Simulation summary

The reaction O-[C4H12NSi]* + Hf(NO3)4 → O-Hf(NO3)3* + [C4H12NSi]NO3 at a full inhibitor layer of bis(dimethylamino)dimethylsilane (bound by SiMe2(NMe2)2 + H* → SiC4H12N* + C2H7N; 2.1 per nm²) on amorphous SiO$_2$ with 4.1 OH/nm² (1.45 nm² supercell) was studied in HSE06-D3(BJ)//r2SCAN+rVV10 (remark: not checked against measurements; one patch of a glass that a learned potential made; the slab has a lower form), where its apparent activation energy relative to the separated reactants equals 2.16 eV, its activation barrier from the adsorbed state equals 2.67 eV, its reaction energy from the separated reactants to the adsorbed products equals 0.50 eV and its reaction energy from the separated reactants to the separated products equals 0.58 eV.